r²SCAN predicts that BaSnN2 [R-3m] has a bulk modulus of 126 GPa.